First-principles data

| compound | space group | system | functional | remark | result |
|---|---|---|---|---|---|
| MgO | Fm-3m | Fe-for-Mg substitution, charge +2, spin 2, about D4h symmetry, nucleus: Mg with 6 O at 2.05 to 2.16 Å, 3.01 Å from the atom with the most spin, mean of 8 alike | DD-PBE0 on HSE06 geometries | the isotropic part lacks core polarization | isotropic ²⁵Mg hyperfine coupling a -0.15 MHz; axial ²⁵Mg hyperfine coupling b (A∥ = a + 2b) -0.18 MHz |
| coherently strained Si0.75Ge0.25 on (001) silicon | - | Si atom (bonded to 3 Si at 2.35 to 2.49 Å; 2.1 Å from the defect's centre; 7.5 Å into the Si0.75Ge0.25 from the other interface) at a Si vacancy (charge 0; 7.6 Å into the Si0.75Ge0.25 from the interface) in a stack | r2SCAN ΔSCF on HSE06 geometries | atoms' shifts narrowly missed their lab check; one small model of the interface; the frozen core made Si's shifts 12% too large in test molecules | core-level Si 2p binding-energy shift (relative to the same atom without the defect) -0.12 eV |
| amorphous 4:2:3 indium-gallium-zinc oxide | - | O atom (bonded to 2 In and 1 Ga; 3.41 Å from the defect) at an O vacancy (charge +2; the missing O was bonded to 2 In, 1 Ga and 1 Zn; nearest metals In at 2.1 Å, Zn at 2.3 Å, Ga at 2.5 Å, In at 2.7 Å and In at 3.4 Å) | HSE06 on r2SCAN geometries | such values missed their lab check; a learned potential made the glass | quadrupole coupling C_Q of ¹⁷O 3.69 MHz |
| interstitial hydrogen in an m-HfO2(001) stack contacted on both sides by TiN(111) electrodes | - | electrode side of interface 1, 2.8 Å from the interface, 6.3×10¹³ /cm² | DFT-PBEsol | one site in one model; the oxide holds a little charge at the Fermi level; only its sign was checked against measurements | shift of the electron barrier (positive if the effective work function rises) 0.02 eV |
| Al(CH3)2 on Cp-covered Al3Sc(111) (mixed Al/Sc termination, initially 3.0 Cp ligands per nm²) | - | lateral cell area: 2.03 nm² | rev-vdW-DF2 | this method missed its lab check on clean surfaces; the surface itself rearranges; may include a further rebuilding of the surface; the clean surface's cell may differ in width | change in adsorption energy from the clean surface (positive if weaker) 0.28 eV |
| TiSi2 | Fddd | P at an interstitial site, a further low-energy defect structure, host Si dislodged to an off-lattice position by P taking its site, 5 Ti and 8 Si around the P atom, which lies 0.04 Å from the closest ideal Si site | PBEsol on rescaled r2SCAN geometries | not checked against measurements; the lowest interstitial has a host atom off its site, which may take a high barrier to reach | relative energy (above r2SCAN's most stable site, which has P next to 5 Ti and 9 Si, host Si displaced off the lattice sites; without zero-point energy) 0.01 eV |
| amorphous In-Ga-Zn oxide (In:Ga:Zn = 5:1:6) | - | O atom (bonded to 1 In and 2 Zn at 1.88 to 2.12 Å), defect-free, quenched sample 6 | r2SCAN with semicore states | such values missed their lab check; a learned potential made the glass | quadrupole coupling C_Q of ¹⁷O 3.46 MHz |
| monoclinic HfO2(010) film contacted on both sides by Pt(111) | - | O atom (bonded to 3 Hf at 1.99 to 2.16 Å; 2.7 Å from the defect's centre; 4.4 Å into the monoclinic HfO2(010) from the electrode's outer plane) at H on O's site (1.7 Å into the monoclinic HfO2(010) from the electrode's outer plane) in a stack | PBEsol ΔSCF on r2SCAN geometries | atoms' shifts narrowly missed their lab check; one small model of the interface | core-level O 1s binding-energy shift (relative to the same atom without the defect) 0.30 eV; initial-state part of the O 1s shift (relative to the same atom without the defect) 0.36 eV; final-state (screening) part of the O 1s shift (relative to the same atom without the defect) -0.06 eV |
| a free-standing (001) film of 4 cation layers cut from tetragonal (P42/nmc) HfO2 | - | indexed on a 3.6 × 3.6 × 5.2 Å cell, in-plane lattice relaxed, with areas as cut, bare | r2SCAN+rVV10 | not checked against measurements; the film left that phase as it relaxed, and what it became depends on the search | higher principal in-plane strain from the bulk's lattice (positive if tensile) 8.62 % |
| amorphous In-Ga-Zn oxide (In:Ga:Zn = 5:1:3) | - | O atom (neighbours Zn at 2.02 Å (which has 3 O), Zn at 2.04 Å (4 O), In at 2.12 Å (5 O), In at 2.18 Å (5 O); 2.82 Å from the defect) at an O vacancy holding one H (charge +1; as H on metal; the missing O was bonded to 2 In and 2 Zn; nearest metals In at 1.9 Å, Zn at 2.0 Å, Zn at 2.4 Å, In at 2.6 Å and Ga at 3.5 Å) | r2SCAN ΔSCF | not checked against measurements; a learned potential made the glass; without the cell's charged background, about 0.2 eV higher per unit of positive charge | core-level O 1s binding-energy shift (relative to its element's mean in the defect-free film) 0.43 eV |
| clean rutile TiO2(110) | - | O atom (in C5HF6O2; bonded to C, and to Ti of the surface; one of 2 alike) of reacted hexafluoroacetylacetone (enol) (split into C5HF6O2 (on Ti) and H (on O)), adsorbed at an areal density of 0.87/nm² | r2SCAN on r2SCAN+rVV10 geometries | other products may be lower | Bader charge of O (ground state) -1.21 e; Bader charge of O (with the core hole, counting its charge) -0.74 e; adsorbate's gain of Bader electrons with the core hole (which overstates the charge transfer) 0.23 |
| Mg solute at the Σ5(310)[001] STGB in fcc Rh | - | Rh substitutional site, 0.6 Å off the boundary plane, 1 solute/0.91 nm² | DFT-r2SCAN | this method missed its lab check | segregation energy from a substitutional site in bulk Rh (negative if bound) 0.07 eV |
| Ir_i in amorphous AlN | - | q = -1, average of the lowest-energy sites of the cells | DFT-r2SCAN | a learned potential made the glass | Bader charge of Ir -1.36 e; net spin moment 0.0 μB |
| ordered Mg0.75Cd0.25Te | P-43m | B-for-Te substitution, chemically ordered alloy | r2SCAN+rVV10 | the spin is unsure | unpaired electrons (charge +4) 1; unpaired electrons (charge +3) 0.0; unpaired electrons (charge +2) 1; unpaired electrons (charge 0) 3; unpaired electrons (charge -1) 2; unpaired electrons (charge -2) 1 |
| polar orthorhombic (Pca21) HfO2 with Er on 6.25% of the cation sites and compensating vacancies on 1.56% of the O sites | - | (111) film, εxx = εyy = 0%, single SQS cell (Hf30Er2O63), lowest unconstrained switching pathway found, 32 f.u. switched | r2SCAN+rVV10 | not checked against measurements | switching barrier 51.9 meV per formula unit |
| CoSi2(001)/Pca2_1-Hf0.5Zr0.5O2(001)/CoSi2(001) junction in short circuit with Si termination of both electrodes | - | 8 cation planes thick, ordered alloy, fluorite-type CoSi2 strained to fit the film, abrupt single-domain model, polarization counted from cubic fluorite, with 1/2 O removed and 1/2 N added for each outermost cation at its top interface, polarized toward the top interface | TASK on r2SCAN+rVV10 geometries | not checked against measurements; the electrode is strained by up to 5.1% | shift of the top interface's electron barrier from the stoichiometric interface's 0.55 eV |
| AlNi | Pm-3m | iridium atoms randomly occupying nickel lattice sites, 2.8 defects per 100 lattice sites, i.e. 6% of the Ni sublattice | r2SCAN on PBEsol geometries | - | density of states at the Fermi level 0.40 states/(eV atom) |
| Y2Si2O7 in the amorphous state | - | reaction Si-O + NH3 → Si-NH2 + H-O of one molecule with one Si-O bond, single typical site, bond length 1.64 Å, target Si coordination: 4 O, leaving O coordination: 1 Si and 2 Y, angles to the bond at O: 121°, 128° | r2SCAN on r2SCAN+rVV10 geometries | not checked against measurements; a learned potential made the glass; other bonds change too; the search is unsure in glasses with a metal | energy of the molecule beside the bond before it reacts (relative to the free gas and the empty glass) 0.36 eV |
| 4H-SiC | P6_3mc | Cl–C defect pair (Cl_{C}–C_{i}), at a hexagonal (h) C lattice site, total spin moment 0 μB in the +1 charge state and 1 μB in the 0 charge state, a metastable rather than ground state in the +1 charge state | HSE06 + one-dimensional multiphonon theory | it has rearranged away from the named sites; from an extrapolated curve; such values missed their lab check badly, and real capture can be far faster | direct multiphonon capture cross-section at 300 K (electron capture at charge +1) 6e-14 cm²; direct multiphonon capture cross-section at 150 K (electron capture at charge +1) 1e-13 cm²; direct multiphonon capture cross-section at 450 K (electron capture at charge +1) 4.7e-14 cm²; direct multiphonon capture coefficient at 300 K (electron capture at charge +1) 1.2e-06 cm³/s; activation energy of the capture cross-section near 300 K (electron capture at charge +1) -0.02 eV |
| rhombohedral AlLaO3 | - | Zr-for-La substitution | G0W0@r2SCAN + r2SCAN relaxation energies | less sure for a partly filled d or f shell; r2SCAN misplaces the host's 4f levels; the host's gap may be too narrow; not converged with the cell's size; not checked against measurements | transition level above valence band (+1/0) 4.75 eV |
| transition state of the gas-phase oxidative addition Ru(CH3)Cp(CO) + CH4 → RuH(CH3)2Cp(CO) | - | singlet PES, step 2/2 | ωB97X-D3(BJ) | - | C-H distance (bond that the reaction breaks) 1.61 Å; C-H Mayer bond order (bond that the reaction breaks) 0.26; Ru-C distance (bond that the reaction forms) 2.19 Å; Ru-C Mayer bond order (bond that the reaction forms) 0.72; Ru-H distance (bond that the reaction forms) 1.57 Å; Ru-H Mayer bond order (bond that the reaction forms) 0.65 |
| TiB2 | P6/mmm | N at an interstitial site, in equilibrium with N2 at 1 bar, compound phases excluded | r2SCAN+rVV10 on rescaled r2SCAN geometries | not checked against measurements | log10 of the solubility in N atoms per host atom (100 °C) -66.5; log10 of the solubility in N atoms per host atom (400 °C) -38.7; log10 of the solubility in N atoms per host atom (800 °C) -25.7 |
| α-cristobalite SiO2(101) with single silanols (one OH per surface Si) at 4.9 per nm² | - | reaction O-La(C5H5)2* + O3 → O-La(C5H5)(C5H5O3)* (oxidant's insertion; following O-H* + LaCp3 → O-La(C5H5)2* + CpH; the grafted La is bonded to two O and two OH of the surface), lateral cell area of 1.63 nm² | r2SCAN+rVV10 | not checked against measurements | reaction energy (from the separated reactants to the product, at the best site found) -1.07 eV |
| orthorhombic ZrPbO3 | - | Co at an interstitial site, under the most favourable growth conditions for the dopant, Δμ_Co = 0 eV relative to the elemental phase | r2SCAN with HSE06 band edges | a lower state may be missing; an unsure finite-size correction; not checked against measurements | formation energy with Fermi level at valence band top (charge +5) -5.15 eV |
| solid Os(C14H15)(C5Me5) (C14H15 has SMILES Cc1c2c(c(C)[c-]3cccc13)CCC2) | - | molecular crystal, sp. gr. P-1, Z(primitive) = 2, assumed isotypic with the Ru analogue | PBE0-D4//rev-vdW-DF2 | the same calculation in rev-vdW-DF2 missed its lab check on differences between like compounds; melting and decomposition are ignored; this method overstates metal-organics' vapor pressures, on average over tenfold | log10 of the vapor pressure in Pa (25 °C) -2.4; log10 of the vapor pressure in Pa (125 °C) 2.6; log10 of the vapor pressure in Pa (175 °C) 4.3; log10 of the vapor pressure in Pa (225 °C) 5.6; sublimation temperature at a vapor pressure of 1 Torr 385 K |
| ZrSiO4 | I41/amd | vacancy of Si, net spin 1 μB at charge -3 and 0 μB at charge -4 | DD-r2SCAN | one charge is never the lowest (negative U); such barriers missed their lab check, and real ones can be far lower | classical capture barrier from the configuration-coordinate curves (electron capture at charge -3) 0.87 eV; Marcus capture barrier (electron capture at charge -3) 0.80 eV; Marcus capture barrier (hole capture at charge -4) 0.49 eV |
| zincblende ZnSe | - | Ag-for-Zn substitution, M_tot = 1 μ_B at q = 0, M_tot = 0 μ_B at q = -1 | DFT-HSE06 | such barriers missed their lab check, and real ones can be far lower | Marcus capture barrier (hole capture at charge -1) 0.08 eV |
| amorphous In-Ga-O with In:Ga = 2:1 | - | O atom (bonded to 3 In and 1 Ga; 3.54 Å from the defect) at interstitial H (charge -1; as H on metal; nearest metals In at 1.9 Å, In at 1.9 Å, Ga at 2.6 Å, In at 3.2 Å and Ga at 3.3 Å) | LAK on r2SCAN geometries | such values missed their lab check; a learned potential made the glass; usually not the lowest form at this charge; includes a lasting rearrangement of the glass | quadrupole coupling C_Q of ¹⁷O -2.45 MHz |
| gas-phase ion-pair formation e⁻ + RhCp(vtms) → Rh(vtms)⁺ (rearranged) + Cp⁻ + e⁻ | - | vtms: vinyltrimethylsilane | ωB97M-V//ωB97X-D3(BJ) | not checked against measurements | thermochemical threshold energy at 0 K 8.12 eV |
| H-containing C_Si complex near the SiO2/4H-SiC(11-20) interface | - | depth 6.8 Å in 4H-SiC, interface 1 | DFT-HSE06 | one site in one model; this method missed its lab check | transition level above valence band of 4H-SiC (+1/0) 1.47 eV; transition level above valence band of 4H-SiC (0/-1) 2.59 eV |
| an extra Mo atom in amorphous SrTiO3 | - | charge +4, mean over cells | r2SCAN+rVV10 on r2SCAN geometries | not checked against measurements; a learned potential made the glass; a saddle is unconfirmed; a lower path may be missing | barrier to migrate 10 Å from its lowest site 5.54 eV |
| wurtzite GaN | - | As–Cd defect pair (As_{N}–Cd_{Ga}), charge +1, atom: Ga with 3 N at 1.91 to 1.95 Å and 1 As at 2.30 Å, 2.3 Å from the defect | r2SCAN ΔSCF | such values missed their lab check, which had only other elements; less sure, as charge may have moved towards the hole | core-level Ga 2p binding-energy shift (relative to the perfect crystal) 0.44 eV; final-state (screening) part of the Ga 2p shift (relative to the perfect crystal) -0.32 eV |